Calculated properties

At the r²SCAN+rVV10 level, the reaction AsH2C(CH3)3(g) → AsHC(CH3)3* + H* (dissociative adsorption; AsHC(CH3)3 goes to the Ga atom and H to the As atom) at two bonded surface atoms (bare Ga and bare As) on clean GaAs(111)A-(2×2) surface (1.66 nm² cell) (remark: not checked against measurements) shows a binding energy before reaction (negative if bound) of -0.76 eV and a ΔE_rxn from the separated reactants to the product of -0.62 eV.